Computed values

Within DFT (LDA), wurtzite AlN co-doped with B (8.33% of cation sites) and Lu (8.33% of cation sites) (fully relaxed, one Al40B4Lu4N48 SQS, lowest unconstrained polarization switching pathway found for 48 f.u.) (remark: not checked against measurements) is found to have a ferroelectric switching barrier of 81.6 meV per formula unit.